Simulation summary

With optB88-vdW//r²SCAN+rVV10, we obtain for the reaction MoCl5 → MoCl4(Cl)* + Cl* (in which the surface's Si-Cl bond parts, with what it took from the surface in brackets) on α-cristobalite SiO2(101) at a coverage of 4.9 Cl nm⁻² (1.63 nm² cell) (remark: not checked against measurements) an energy change of reaction from isolated reactants to adsorbed products of -0.53 eV.
With rev-vdW-DF2//r²SCAN+rVV10, we obtain for the reaction Mo(CO)6 → Mo(CO)5* + CO* at a full inhibitor layer of butanoic acid (bound by nPrCOOH → C4H7O2* + ½ H2; 5.6 per nm²), less one molecule per cell, on clean TiN (100) facet (1.78 nm² cell) (remark: not checked against measurements; a product has no bond to the surface, and might desorb) an energy change of reaction from isolated reactants to adsorbed products of 0.92 eV.
Calculations on the reaction O-H* + Hf(NMe2)4 → O-Hf(NMe2)3* + HNMe2 (Hf(NMe2)4 = tetrakis(dimethylamido)hafnium) at a full inhibitor layer of (dimethylamino)dimethyl(3,3,3-trifluoropropyl)silane (bound by SiMe2(C2H4CF3)(NMe2) + H* → SiC5H10F3* + C2H7N; 1.7 per nm²) on non-crystalline HfO2 with 6.7 surface OH groups per square nanometer (1.19 nm² cell) with rev-vdW-DF2//r²SCAN+rVV10 (remark: not checked against measurements; a surface atom is drawn up, over an unknown barrier; one patch of a glass that a learned potential made) yield an energy change of reaction from isolated reactants to adsorbed products of -0.48 eV and a reaction energy from the separated reactants to the separated products of -0.28 eV.
With r²SCAN+rVV10, we obtain for the reaction Ru(acac)3 → C15H20O6Ru* + H* (by C-H scission; Ru(acac)3 = tris(acetylacetonato)ruthenium) at a full inhibitor layer of bis(dimethylamino)dimethylsilane (bound by SiMe2(NMe2)2 → SiC6H17N2* + ½ H2; 1.9 per nm²), less one molecule per cell, on bare Ru(0001) (1.57 nm² cell) (remark: not checked against measurements) an energy change of reaction from isolated reactants to adsorbed products of -2.43 eV.
With r²SCAN+rVV10, we obtain for the reaction C2H5S* + H2 → EtSH + H* at a full inhibitor layer of ethanethiol (bound by EtSH → C2H5S* + ½ H2; 6.1 per nm²) on bare W(110) (1.48 nm² cell) (remark: this method missed its lab check on layers' densities and losses) a reaction energy from the separated reactants to the separated products of 1.51 eV.
With optB88-vdW//r²SCAN+rVV10, we obtain for the reaction Hf(NMe2)4 → Hf(NMe2)3* + NMe2* (Hf(NMe2)4 = tetrakis(dimethylamido)hafnium) at a full inhibitor layer of butanoic acid (bound by nPrCOOH → C4H7O2* + ½ H2; 6.1 per nm²), less one molecule per cell, on bare (111) face of copper (1.48 nm² cell) (remark: not checked against measurements; a surface atom is drawn up, over an unknown barrier; the inhibitors move aside, over an unknown barrier) an energy change of reaction from isolated reactants to adsorbed products of 1.79 eV.